First-principles data

Si(100)-(2×1), with one Br on each dimer atom, etch step (*Si)2SiBr2 + Br(g) → (*Si)SiBr3 + *Si• (Br• breaking the Si-Si back bond; once the site has reacted with 1 Br2), 1.18 nm² cell by rev-vdW-DF2//r2SCAN+rVV10 (remark: r2SCAN+rVV10 missed its lab check on barriers; a barrierless path may exist; a lower path may exist; includes the strain of a crowded layer; its electronic state is in doubt; one ligand starts as a bridge to another atom; other bonds change too; semilocal DFT tends to lower or remove radicals' barriers; the saddle covers only part of the step) → forward activation barrier starting from the adsorbed reactant 0.48 eV
hydroxylated α-cristobalite SiO<sub>2</sub>(101) (4.9 OH/nm², single silanols), etch step (*CH2)2(*O)SiF + HCl(g) → (*CH2)2SiClF + *OH (HCl breaking the Si-O back bond; CH2 in place of two of the site's O neighbours), supercell cross-section 1.63 nm² by r2SCAN+rVV10 (remark: this method missed its lab check on barriers; a higher saddle may lie on the way; the saddle covers only a later part of the step; the saddle covers only part of the step) → E(TS) − E(adsorbed reactants) 2.05 eV, transition-state energy relative to the separated reactants 1.53 eV, energy barrier for the reverse reaction 1.08 eV